First-principles data

reaction Rh(acac)* → Rh* + acac* on Rh(211), acac: acetylacetonate by RPBE//rev-vdW-DF2 → intrinsic activation energy of the surface step, from the adsorbed reactant 0.63 eV
SiH$_{2}$Br* dissociation to SiH$_{2}$* + Br* over Si-terminated TiSi(210) (lattice constants b < c < a) by optB88-vdW//rev-vdW-DF2 (remark: the same calculation in rev-vdW-DF2 missed its lab check) → intrinsic activation energy of the surface step, from the adsorbed reactant 0.03 eV
reaction AlH2(dmap)* → AlH2* + dmap* on Al/Ni-terminated NiAl(110), dmap: 1-dimethylamino-2-propoxide by r2SCAN+rVV10//rev-vdW-DF2 (remark: the same calculation in rev-vdW-DF2 missed its lab check; only an estimate, as no saddle converged) → intrinsic activation energy of the surface step, from the adsorbed reactant 1.61 eV, apparent activation energy relative to the gas-phase reactant -0.90 eV
the reaction SiBrI2* → SiI2* + Br* on Si-terminated C49-TiSi2(021) (axes a < c < b) by r2SCAN+rVV10//rev-vdW-DF2 (remark: the same calculation in rev-vdW-DF2 missed its lab check; the surface itself rearranges; an adsorbate has partly split; the barrier may be far too high, as the path may not begin at the reactant's lowest pose; an earlier saddle may be higher) → intrinsic activation energy of the surface step, from the adsorbed reactant 0.53 eV
surface reaction C2(ad) → 2 C(ad) on the (Co,Si)-terminated CoSi$_{2}$(110) slab by RPBE//rev-vdW-DF2 (remark: the surface itself rearranges) → intrinsic activation energy of the surface step, from the adsorbed reactant 1.69 eV
reaction Cu(Me-amd)* → Cu* + Me-amd* on Cu(111), Me-amd: N,N'-dimethylacetamidinate by rev-vdW-DF2 (remark: this method missed its lab check; the saddle has no imaginary mode on a rigid slab) → intrinsic activation energy of the surface step, from the adsorbed reactant 0.15 eV, apparent activation energy relative to the gas-phase reactant -2.85 eV
AlH$_{3}$Cl* → AlH$_{3}$* + Cl* on Ir(111) by r2SCAN+rVV10//rev-vdW-DF2 (remark: the same calculation in rev-vdW-DF2 missed its lab check; a bond is so stretched that an adsorbate may be little more than its pieces; the barrier may be far too high, as the path may not begin at the reactant's lowest pose) → intrinsic activation energy of the surface step, from the adsorbed reactant 1.46 eV
N$_{2}$* → 2 N* on F-precovered Mo(110) (10.7 F/nm²), 1.12 nm² of surface per periodic cell by RPBE//rev-vdW-DF2 (remark: the layer rearranges into a higher form than its reference, and a lower one may exist; the layer has a lower arrangement that the search missed) → intrinsic activation energy of the surface step, from the adsorbed reactant 0.82 eV, activation energy of the reverse reaction from the separately adsorbed products 2.85 eV
reaction Al(CH3)3F* → Al(CH3)3* + F* on Al-terminated RuAl(100) precovered with 16.7 F per nm², 1.07 nm² of surface per periodic cell by rev-vdW-DF2 (remark: this method missed its lab check on clean surfaces' barriers; the surface itself rearranges; an adsorbed state may be short-lived; the barrier may be far too high, as the path may not begin at the reactant's lowest pose; the saddle has no imaginary mode on a rigid slab; the layer rearranges into a higher form than its reference, and a lower one may exist; the search may have missed a lower arrangement of the layer) → intrinsic activation energy of the surface step, from the adsorbed reactant 0.68 eV, activation energy of the reverse reaction from the separately adsorbed products 0.59 eV
Hf(NH)Cl(ads) → HfNCl(ads) + H(ads) on HfN(100) with mixed Hf/N termination by r2SCAN+rVV10//rev-vdW-DF2 (remark: the same calculation in rev-vdW-DF2 missed its lab check; the program warned about an electronic state; the barrier may be too low, as DFT didn't follow the whole path) → intrinsic activation energy of the surface step, from the adsorbed reactant 1.15 eV
elementary step CHCHCHCHC* → CHCHCHC* + CH* on IrAl(110) with mixed Al/Ir termination by optB88-vdW//rev-vdW-DF2 (remark: the same calculation in rev-vdW-DF2 missed its lab check) → intrinsic activation energy of the surface step, from the adsorbed reactant 1.09 eV
CH$_{3}$CNCH$_{2}$(ads) → CH$_{2}$CNCH$_{2}$(ads) + H(ads) on RhAl(110) with mixed Al/Rh termination by r2SCAN+rVV10//rev-vdW-DF2 (remark: the same calculation in rev-vdW-DF2 missed its lab check) → intrinsic activation energy of the surface step, from the adsorbed reactant 0.46 eV